| compound | space group | case | method | calculated VBM–CBM gap [eV] |
|---|---|---|---|---|
| NbRhZr$_{2}$ | P4/mmm | in the unit cell of Zr$_{2}$NbAu | DFT-HSE06 | 0.00 |